First-principles data

With PBE0-D3(BJ)//ωB97X-D3(BJ), we obtain for gaseous TeCl(OEt) (name: chloro(ethoxo)tellurium) (remark: not checked against measurements) a vertical IP of 8.36 eV, an adiabatic ionization potential of 8.13 eV, a VEA of 0.50 eV, an adiabatic electron affinity (AEA) of 1.98 eV and a VDE (anion) of 3.18 eV.
Calculations on Hf-site Hg in monoclinic HfO2 [P21/c, No. 14] (net spin 0 μB at charge 0 and 1 μB at charge -1) with r2SCAN (remark: a lower electronic state was found; such energies were too low in their lab check) yield a vertical luminescence energy for conduction-band electron capture, initial defect charge 0 of 0.28 eV.
Calculations on a Zn atom (with a share of the trapped electrons; neighbours O at 2.01, 2.14 and 2.16 Å; nearest metal In at 2.66 Å; 2.72 Å from the defect) at interstitial H (charge -1; as a hydroxyl; nearest metals Zn at 2.5 Å, In at 2.6 Å, Ga at 2.6 Å, Zn at 2.6 Å and Zn at 2.7 Å) in amorphous In-Ga-Zn oxide (In:Ga:Zn = 2:1:2) with r2SCAN ΔSCF (remark: not checked against measurements; a learned potential made the glass; it may ionize in a larger cell; metals trap two of the electrons, and in HSE06 such forms are almost never as stable as charge +1; without the cell's charged background, about 0.2 eV higher per unit of positive charge) yield a Zn 2p core-level shift (CLS) from the mean Zn binding energy in the pristine film of 0.24 eV.
With r2SCAN+rVV10, we obtain for polar orthorhombic Hf0.5Zr0.5O2 (space group 29) with cation-site Y at 6.25% and compensating O vacancies on 1.56% of the O sublattice ((111) film at -2% biaxial strain, one quasi-random Hf15Zr15Y2O63 cell, lowest unconstrained path found for polarization reversal in 32 formula units) (remark: not checked against measurements) a polarization switching barrier of 33.1 meV per formula unit.
Calculations on a Ge–vacancy defect pair (Ge_Si–Vac_O) in low quartz (SiO2) (charge -1, spin 1/2, about C1 symmetry, nucleus: Si with 3 O at 1.64 to 1.66 Å and 1 Ge at 2.62 Å, 2.62 Å from the atom with the most spin) with DD-PBE0 on HSE06 geometries (remark: a lower, rearranged state exists; the isotropic part lacks core polarization) yield an isotropic ²⁹Si hyperfine parameter A_iso of -976 MHz and a b(²⁹Si) (A∥ = a + 2b) of -34.2 MHz.
With ωB97M-V/SMD//B3LYP-D4, we obtain for the transition state in the aqueous cleavage of the Si-O bond of Si(CH3)3-OSiH3 (a cluster model of a low-k organosilicate) by water (helped by HF) (3 further explicit waters, etchant at 1 mol/L, direct path with no adduct; at this point: Si-O forms, Si-O breaks and 5 H transfers) a WBI(Si–O_leaving) of 0.15, a charge of the central Si in Knizia's intrinsic atomic orbital scheme of 1.53 e, an IAO atomic charge on the departing O atom of -0.92 e and a Wiberg bond index (WBI) for the incipient Si–O bond of 0.47.
Calculations on the gas-phase dissociative electron attachment e⁻ + Mo(NtBu)(OH)2 → Mo(NtBu)(OH)⁻ + OH with ωB97M-V//ωB97X-D3(BJ) (remark: not checked against measurements; a ground state's spin is unsure) yield a minimum energy thermochemically required for the reaction at 0 K of 3.30 eV.
Calculations on Ta(NH)Br5(ads) → Ta(NH)Br4(ads) + Br(ads) on ε-TaN(10-11) (N termination) with harmonic transition-state theory on RPBE//rev-vdW-DF2 yield a log10(k_1/s⁻¹), forward step, T = 200 °C of 12.3, a log10(k_1/s⁻¹), forward step, T = 300 °C of 12.3, a log10(k_1/s⁻¹), forward step, T = 400 °C of 12.3 and a common logarithm of the rate constant of the back reaction in s⁻¹ per site, at 300 °C and unit coverages of -13.0.
With r2SCAN-D4/SMD//B3LYP-D4 with no outer waters and a literature proton hydration energy, we obtain for [InF(H2O)5]2+ = [InF(OH)(H2O)4]+ + H+ (aqueous) (remark: the same calculation in ωB97M-V/SMD missed its lab check; the method's mean absolute error on like measurements is 4.0 log units) an acid dissociation constant (pKa) at 25 °C of 1.7.
With r2SCAN, we obtain for a Zn atom (bonded to 4 O; 3.96 Å from the defect) at an O vacancy (charge 0; the missing O was bonded to 2 In, 1 Ga and 1 Zn; nearest metals Ga at 1.5 Å, In at 1.9 Å, Zn at 2.0 Å, In at 2.6 Å and Ga at 3.0 Å) in amorphous indium gallium zinc oxide with an atomic ratio of In:Ga:Zn = 3:1:2 (remark: not checked against measurements; a learned potential made the glass; with the core hole its sign may differ) an initial-state ΔBE(Zn 1s) vs. the Zn mean in the defect-free film of -0.14 eV and an initial-state ΔBE(Zn 1s) vs. the same atom without the defect of 0.04 eV.
Calculations on the gas-phase ion-pair formation e⁻ + GeHBr → GeBr⁺ + H⁻ + e⁻ with PBE0-D3(BJ)//ωB97X-D3(BJ) (remark: not checked against measurements) yield a minimum energy thermochemically required for the reaction at 0 K of 9.42 eV.
Calculations on Cl substituted for Ti at the (113) twin boundary in TiSi2 (C54 structure) (1.4 solute atoms per nm², with a the shortest axis and c the longest) with PBEsol + Landauer transport (remark: the same calculation in r2SCAN missed its lab check on pure metals' clean boundaries; may not be converged) yield a ΔRA relative to the clean boundary of 0.54 fΩ m², a RA of 2.19 fΩ m², a mean electron reflection probability of 56.9 % and an area-normalised Landauer conductance, G/A of 0.2591 ×10¹⁵ S/m².
Calculations on Al–Sc co-doped polar o-phase ZrO2 (Pca2_1) with Al on 3.12% and Sc on 3.12% of cation sites, compensated by vacancies on 1.56% of O sites (stress-free, one quasi-random Zr30AlScO63 cell) with r2SCAN (remark: not checked against measurements) yield an orientationally averaged ε_∞ of 4.96.
With CCSD(T)//ωB97X-D3(BJ), we obtain for the gas-phase dissociation Al(OMe) → Al + OCH3 (remark: not checked against measurements) a bond dissociation energy (BDE) at 0 K of 5.09 eV.
With r2SCAN + a Boltzmann size-effect model, we obtain for tetragonal CaRh2Ge2 [I4/mmm, No. 139] ((100) top surface, current along [010], single crystal with fully diffuse surfaces) (remark: not checked against measurements; its bulk resistivity comes from a calculation that missed its lab check) a 295 K resistivity of a 5 nm-thick film of 35.5 uOhm cm, a 295 K resistivity of a 10 nm-thick film of 26.3 uOhm cm and a 295 K resistivity of a 20 nm-thick film of 21.3 uOhm cm.
With r2SCAN+rVV10, we obtain for Ru5 cluster adsorbed on clean NiAl(110) (lowest flat-lying form) a shortest Ru-Ru distance in the cluster of 2.33 Å, a minimum distance to surface Ni atoms of 2.41 Å, a cluster charge by Bader (QTAIM) partitioning of -2.99 e, a sum of the Hirshfeld spin moments of the cluster atoms of 4.6 μB and an adhesion energy relative to the free cluster frozen in its supported geometry (positive = bound) of 13.46 eV.